First-principles data

Compound & Space group & Method & Computed band gap [eV] \\
\hline
AcCuS2 & P21/c & HSE06 & 2.2 \\
Bi2ZnTiO6 & I4mm & QSGW & 3.7 \\